Simulation summary

According to DFT-r2SCAN, tetragonal Cu3Sr2Zn5 (P-4m2, tetragonal) has a number of electrons in occupied 3d states per Cu atom of 9.8, a mean energy of the filled copper 3d states measured from the Fermi level of -2.95 eV, a number of electrons in occupied 3d states per Zn atom of 10 and a mean energy of the filled zinc 3d states measured from the Fermi level of -7.41 eV.
At the r2SCAN+SOC level, Na2ZnSiS4 (I-4) shows a r2SCAN band gap with spin-orbit coupling of 3.89 eV.